Simulation summary

Compound & Space group & Case & Method & Volume [Å³/atom] \\
\hline
Sc2GeTe & R3m & - & MS0 & 24 \\
ZrIrNiSi$_{2}$ & I-4m2, tetragonal & - & GGA-PBEsol & 14 \\
ordered Y$_{2}$Hf$_{0.5}$Zr$_{0.5}$P$_{3}$ & Cmmm, orthorhombic & - & HISS+SOC & 21 \\
CdInNO & Pmc21 & - & HISS+SOC & 16 \\
Nb$_{6}$C$_{2}$ON$_{3}$ & Cm, monoclinic & under biaxial strain of -1.2% in the (001) plane & r2SCAN meta-GGA & 12 \\
BeCdSe$_{2}$ & Cm, monoclinic & under biaxial strain of -2.25% in the (010) plane & PET-OMat-S (machine-learned potential) & 22 \\
CsKAgAs & Ama2 & - & PBEsol+D3(BJ) & 30 \\
Ta3VC2 & Pm & - & PET-OMAD-S (machine-learned potential) & 13 \\
Co2PdPt5 & I4/mmm & +1.2% uniaxial strain along [001] & GGA-PBEsol & 14 \\
Ca$_{6}$ZrSe$_{8}$ & Fm-3m, cubic & under an applied pressure of 4 GPa & GGA-PBEsol & 24 \\
EuZn$_{2}$GaSi & I4mm, tetragonal & - & TM & 18 \\
Y$_{2}$ZnIn & P4/mmm, tetragonal & -1.2% [001] uniaxial strain & MACE-MPA-0 (machine-learned potential) & 25 \\
Cs$_{2}$PdSe$_{2}$ & Immm, orthorhombic & - & PET-OMAD-S (machine-learned potential) & 31 \\
AuAsO$_{4}$ & I-4, tetragonal & - & HSEsol & 13 \\
CdMgZnSSe$_{2}$ & Cc, monoclinic & - & PET-MAD-S 1.6+D3(BJ) (machine-learned potential) & 24 \\
Hg$_{2}$Cu$_{3}$ & C2/m, monoclinic & - & MACE-MPA-0 (machine-learned potential) & 16 \\